Computed values

- HfNb2TiO8 in Imm2, (010) surface, 10.1 Å film: DFT-PBEsol (remark: doubtful: a label or description may not fit the structure that was computed) vacuum work function 4.3 eV
- (001) Y3Ge2Si2 surface in C2/m, d_slab = 20.0 Å: vdW-DF3-opt1 vacuum work function 3.2 eV